The reaction O-H* + HfCl4 → O-HfCl3* + HCl at a full inhibitor layer of butyltrihydroxysilane (bound by Si(nBu)(OH)3 + H* → SiC4H11O2* + H2O; 2.8 per nm²), less one molecule per cell, on amorphous SiO2 with 4.1×10¹⁴ OH/cm² (cell footprint 1.45 nm², gas pressure set to 10 Pa) was studied in transition-state theory on r2SCAN+rVV10 (remark: not checked against measurements; one patch of a glass that a learned potential made; the slab has a lower form; with estimated vibrations), where its Arrhenius activation energy for desorption of the gaseous product at 250 °C equals 0.31 eV, its log10(ν_des / s⁻¹) of the gaseous product at 250 °C equals 15.6 and its log10(k_des/s⁻¹) of the gaseous product at 250 °C equals 12.7.